Simulation summary

(010)-oriented B2FeNi surface (space group Pmn21), t_film = 10.2 Å by DFT (PBEsol) → specific surface energy 2.81 J m-2
Ta2NbGe6 (space group C222), (001) surface, 6.8 Å film by DFT (PBEsol) → specific surface energy 2.11 J m-2
titanium(II) sulfide (TiS) (space group P-6m2), (11-20)-oriented surface, t_film = 6.4 Å by PET-OMAD-S (machine-learned potential) → specific surface energy 1.78 J m-2
InGaAl2S6 (space group Cm), (010) surface, 3.7 Å film by DFT (PBE) (remark: doubtful: it includes the strain energy of another functional's geometry) → specific surface energy 0.40 J m-2
(11-20)-oriented Al2NP surface (space group P3m1), t_film = 6.9 Å by DFT (PBEsol) → specific surface energy 0.47 J m-2
ZrGeSb (space group P4/nmm), (100) surface, 7.6 Å film by DFT (PBE) (remark: doubtful: it includes the strain energy of another functional's geometry) → specific surface energy 1.28 J m-2
In2AlPAs2 (space group Cm), (010) surface, 4.2 Å film by DFT (PBE) → specific surface energy 0.45 J m-2
zinc silicon phosphide (ZnSiP2) (space group R3m), (11-20)-oriented surface, t_film = 3.8 Å by DFT (PBE) (remark: doubtful: it includes the strain energy of another functional's geometry) → specific surface energy 0.43 J m-2
(001)-oriented rock-salt sodium hydride surface, t_film = 12.0 Å by DFT (PBE) (remark: doubtful: it includes the strain energy of another functional's geometry) → specific surface energy 0.19 J m-2
(010)-oriented NiPdSi2 surface (space group Pmn21), t_film = 10.7 Å by DFT (PBE) (remark: doubtful: it includes the strain energy of another functional's geometry) → specific surface energy 1.58 J m-2
(001)-oriented orthorhombic perovskite lanthanum indate surface, t_film = 8.7 Å by DFT (PBE) → specific surface energy 1.01 J m-2
(110)-oriented body-centered cubic gold surface, t_film = 11.5 Å by DFT (PBEsol) → specific surface energy 1.05 J m-2 [observed: Au (fcc, Fm-3m): mean surface energy = 1.4 J/m² (solid surface tension)]
Zn5S4Se (space group Cm), (010) surface, 7.7 Å film by DFT (PBEsol) → specific surface energy 0.48 J m-2
Cd3Se2Te (space group Cmc21), (110) surface, 4.3 Å film by r2SCAN meta-GGA → specific surface energy 0.26 J m-2
(11-20)-oriented ordered In0.6Al0.4P surface (space group R3m), t_film = 8.2 Å by DFT (PBEsol) (remark: doubtful: it includes the strain energy of another functional's geometry) → specific surface energy 0.73 J m-2
PtPdGeSi (space group Pmc21), (010) surface, 6.2 Å film by DFT (PBE) → specific surface energy 1.60 J m-2
niccolite (nickel arsenide), (10-10)-oriented surface, t_film = 9.4 Å by DFT (PBEsol) → specific surface energy 1.05 J m-2
(100)-oriented Ge2MoSi2W surface (space group Cmmm), t_film = 9.3 Å by DFT (PBE) → specific surface energy 1.86 J m-2
(11-20)-oriented HgIn surface (space group R-3m), t_film = 5.6 Å by PET-OMat-S (machine-learned potential) → specific surface energy 0.30 J m-2
(110)-oriented face-centered cubic palladium surface, t_film = 16.4 Å by SevenNet-0 (machine-learned potential) → specific surface energy 1.39 J m-2 [observed: Pd (fcc, Fm-3m): mean surface energy = 2.1 J/m²]
(001)-oriented RhRu2 surface (space group C2/c), t_film = 8.5 Å by DFT-LDA → specific surface energy 2.99 J m-2
(0001)-oriented C40 niobium digermanide surface, t_film = 4.5 Å by CHGNet 0.3.0 (machine-learned potential) → specific surface energy 0.74 J m-2
SbPbAsO6 (space group P312), (11-20) surface, 10.4 Å film by DFT (PBE) → specific surface energy 0.70 J m-2
Zn5S4Te (space group I-4m2), (100) surface, 7.8 Å film by DFT (PBEsol) → specific surface energy 0.43 J m-2
Zr2Rh (space group I4/mcm), (101) surface, 4.2 Å film by r2SCAN meta-GGA → specific surface energy 1.76 J m-2
(001)-oriented CoGeIrSi surface (space group P21), t_film = 4.8 Å by MACE-MPA-0 (machine-learned potential) → specific surface energy 1.18 J m-2
HfTiSi4 (space group P2/c), (001) surface, 6.3 Å film by PET-OMAD-S (machine-learned potential) → specific surface energy 2.28 J m-2
SbVTe4 (space group Pmn21), (100) surface, 7.2 Å film by DFT (PBE) (remark: doubtful: it includes the strain energy of another functional's geometry) → specific surface energy 0.07 J m-2
(100)-oriented CNTi2V2 surface (space group C2/m), t_film = 10.2 Å by DFT (PBEsol) → specific surface energy 2.71 J m-2
(110)-oriented rock-salt magnesia surface, t_film = 10.5 Å by PBE+D3(BJ) (remark: doubtful: it includes the strain energy of another functional's geometry) → specific surface energy 2.67 J m-2 [observed: MgO (Fm-3m): mean surface energy = 1 J/m² (298 K)]
Pt2Pd4GeSi2 (space group Amm2), (110) surface, 5.2 Å film by DFT (PBEsol) (remark: doubtful: it includes the strain energy of another functional's geometry) → specific surface energy 1.78 J m-2
CdInAlO4 (space group R3m), (11-20) surface, 8.3 Å film by DFT (PBEsol) → specific surface energy 0.94 J m-2